Computed values

r²SCAN+rVV10 run on amorphous InGaZnO4 with 6.9 OH per nm², reaction O-H* + BCl3 → O-BCl2* + HCl (first ligand exchange), 1.16 nm² cell (remark: not checked against measurements; includes a rearrangement of the surface; one patch of a glass that a learned potential made; other bonds change too) finished: adsorption energy before reaction (negative if bound) = -2.42 eV
ωB97M-V//r²SCAN+rVV10 run on dried amorphous SiO2 with 1.4 × 10¹⁴ free OH/cm² and strained, exposed surface Si, reaction [C6H5N]H* + HfCl4 → [C6H5N]HfCl3* + HCl at a full inhibitor layer of aniline (bound by aniline → C6H6N* + H*; 1.4 per nm²), cell footprint 1.45 nm² (remark: not checked against measurements; one patch of a glass that a learned potential made; the slab has a lower form) finished: reaction energy (from the separated reactants to the separated products) = 0.14 eV